Simulation summary

Calculations on La₄P₃Sb (Cmmm, No. 65) with HSE06 yield a volume of 29.4 Å^3/atom. Calculations on Zr₂CuAl₂ (P4/mbm, No. 127) with HSE06 yield a calculated band-gap energy of 0.00 eV. With mBJ, we obtain for HfGe₄SiN₈ (R3m, No. 160) a harmonic average of the effective mass of holes over crystal directions of 0.735 m_e. Calculations on Al₄CO₄ (Cmc2₁, No. 36) with HSE06 yield a longest C bond length in the first coordination shell of 1.955 Å. Calculations on ZrAu2In (Pmmm) with r2SCAN yield a mass per unit volume of 12.60 g/cm^3, a ⟨dNN⟩ of 2.956 Å, an a of 3.118 Å, a cell parameter along the b axis of 3.366 Å, a cell length c of 7.534 Å and an average of the 12 shortest interatomic distances from the Au site of 3.060 Å. Calculations on RhScAl2S6 (R-3) with LDA yield a conduction-band effective mass of 1.15 m_e. With SCAN0, we obtain for InAl₂NAs₂ (P3m1, No. 156) (under biaxial strain of -1.5% in the (0001) plane) a volume of 19.2 Å^3/atom. Calculations on B19 TiPt (under +1.12% shear between [100] and [010]) with PET-OMat-S (machine-learned potential) (remark: without LO-TO splitting) yield a highest optical phonon frequency at Γ of 238 1/cm. Calculations on Cd₄Cu₄As₃P (I4mm, No. 107) with PBEsol yield a lowest zone-center optical phonon frequency (negative if imaginary) of 38.36 1/cm. With PBEsol, we obtain for CaAuGa₆ (P4/mmm, No. 123) (remark: doubtful) a cell length c of 7.925 Å. With r2SCAN, we obtain for ZrZnAg (P4/nmm, No. 129) a calculated band-gap energy of 0.00 eV. Calculations on high-pressure clinoenstatite (MgSiO₃) (P = 8 GPa) with PET-MAD-S 1.6 (machine-learned potential) yield a lowest zone-center optical phonon frequency (negative if imaginary) of 172.9 1/cm. Calculations on ScPtGa (P6̄2m, No. 189) with PBEsol (remark: without LO-TO splitting) yield a highest optical phonon frequency at Γ of 263 1/cm. Calculations on MgZn₃Se₂Te₂ (C2, No. 5) with r2SCAN yield a harmonic average of the effective mass of holes over crystal directions of 0.360 m_e, a maximum zone-centre phonon frequency ω_max of the modelled cell of 290.7 1/cm and a formation energy referenced to the I4̄2d phases of Zn₂SeTe and Mg₂SeTe of 10.83 meV atom⁻¹. With r2SCAN, we obtain for TaNbNi (Ima2, No. 46) a density of states within about 0.4 eV of the Fermi energy of 0.915 states/eV per atom, a maximum zone-centre phonon frequency ω_max of the modelled cell of 333.8 1/cm and a formation energy referenced to the I4/mcm phases of Ta₂Ni and Nb₂Ni of 2.448 meV atom⁻¹. Calculations on InGa₂BAs₄ (R3m, No. 160) with HSE06 yield a lowest zone-center optical phonon frequency (negative if imaginary) of 44.06 1/cm.